At the r2SCAN meta-GGA level, Hf$_2$O (P4$_2$/mnm, no. 136) shows a density of 13.39 g/cm³, a mean distance to the nearest neighbour of 2.174 Å, a lattice constant a of 5.327 Å, a lattice constant c of 3.259 Å and a mean distance from the Hf site to its 3 nearest neighbours of 2.244 Å.
According to HSE06 hybrid DFT, Br$_2$ClHRb$_4$ (P2/m, no. 10) has a density of 2.960 g/cm³, a mean distance to the nearest neighbour of 3.289 Å, a lattice constant a of 8.199 Å, a lattice constant b of 4.737 Å, a lattice constant c of 8.236 Å and a β of the conventional cell of 109.3 °.
Experimentally, KNbO3 (perovskite type) has a density of 4.62 g/cm³ (X-ray cell volume). At the r2SCAN meta-GGA level, KNbO3 (R-3) shows a density of 3.933 g/cm³, a mean distance to the nearest neighbour of 2.056 Å, a lattice constant a of 5.456 Å, a lattice constant c of 17.69 Å and a mean distance from the K site to its 5 nearest neighbours of 2.705 Å.
According to r2SCAN meta-GGA, SrCaCd2 (Amm2) has a density of 4.471 g/cm³, a mean distance to the nearest neighbour of 3.183 Å, a lattice constant a of 4.913 Å, a lattice constant b of 4.349 Å, a lattice constant c of 12.26 Å and a mean distance from the Cd site to its first shell of neighbours of 3.265 Å.
According to HSE06 hybrid DFT, Cl$_3$Pb (Fm$\bar{3}$m, no. 225) has a density of 3.349 g/cm³, a mean distance to the nearest neighbour of 2.577 Å, a lattice constant a of 10.75 Å and a mean distance from Cl to its nearest neighbour of 2.540 Å.
At the r2SCAN meta-GGA level, N$_3$NbTiV (Cm, no. 8) shows a density of 6.655 g/cm³, a mean distance to the nearest neighbour of 2.098 Å, a lattice constant a of 7.385 Å, a lattice constant b of 2.869 Å, a lattice constant c of 5.659 Å and a β of the conventional cell of 103.4 °.
In experiments on K2TiO3 (orthorhombic, Cmcm), the density is 3.1 g/cm³ (298 K). According to r2SCAN meta-GGA, K$_2$TiO$_3$ (potassium metatitanate) (Imm2, no. 44) has a density of 3.095 g/cm³, a mean distance to the nearest neighbour of 2.109 Å, a lattice constant a of 2.997 Å, a lattice constant b of 10.79 Å, a lattice constant c of 5.774 Å and a mean distance from the K site to its 6 nearest neighbours of 2.721 Å.
According to GGA-PBEsol, LuSn$_2$Zn (P4/nmm, no. 129) has a density of 9.191 g/cm³, a mean distance to the nearest neighbour of 2.915 Å, a lattice constant a of 4.261 Å, a lattice constant c of 9.507 Å and a mean distance from the Lu site to its 12 nearest neighbours of 3.149 Å.
According to GGA-PBEsol, CaInZn$_3$ (I4mm, no. 107) has a density of 5.805 g/cm³, a mean distance to the nearest neighbour of 2.668 Å, a lattice constant a of 4.185 Å, a lattice constant c of 11.47 Å and a mean distance from the Ca site to its 18 nearest neighbours of 3.485 Å.
According to GGA-PBEsol, CsF$_2$O$_2$ (C2/m, no. 12) has a density of 2.624 g/cm³, a mean distance to the nearest neighbour of 1.850 Å, a lattice constant a of 7.651 Å, a lattice constant b of 4.582 Å, a lattice constant c of 7.504 Å and a β of the conventional cell of 102.5 °.
According to HSE06 hybrid DFT, FNaRaS (P4/nmm, no. 129) has a density of 5.194 g/cm³, a mean distance to the nearest neighbour of 2.750 Å, a lattice constant a of 4.402 Å, a lattice constant c of 9.899 Å and a mean distance from the Na site to its 4 nearest neighbours of 2.779 Å.
At the GGA-PBEsol level, CdSn$_3$ (I4/mmm, no. 139) shows a density of 7.639 g/cm³, a mean distance to the nearest neighbour of 3.215 Å, a lattice constant a of 4.547 Å, a lattice constant c of 9.851 Å and a mean distance from the Cd site to its 12 nearest neighbours of 3.306 Å.